Computed values

We ran DD-RSH-CAM, with the vacuum from r2SCAN on Al2O7Sb2Tl2 (0001) (space group P-3m1) and found that its ionisation energy (DD-RSH-CAM) is 6.32 eV and its electron affinity χ calculated with DD-RSH-CAM is 1.12 eV.